gaseous Sn(SiMe3)Cl3, name: trichloro(trimethylsilyl)tin by binary-encounter-Bethe (BEB) theory on G0W0 levels//ωB97X-D3(BJ) (remark: this method missed its lab check) → peak total electron-impact ionization cross section 26.8 Å²
gaseous CH2OMe, name: methoxymethyl radical by binary-encounter-Bethe (BEB) theory on G0W0 levels//ωB97X-D3(BJ) (remark: this method missed its lab check) → peak total electron-impact ionization cross section 7.56 Å²
gaseous SbO2F, name: fluorodioxoantimony by binary-encounter-Bethe (BEB) theory on Hartree-Fock orbitals with an ωB97M-V threshold (remark: this method missed its lab check) → peak total electron-impact ionization cross section 6.79 Å²
gaseous Sn(SH)3, name: tris(sulfanyl)tin by binary-encounter-Bethe (BEB) theory on G0W0 levels//ωB97X-D3(BJ) (remark: this method missed its lab check) → peak total electron-impact ionization cross section 17.4 Å²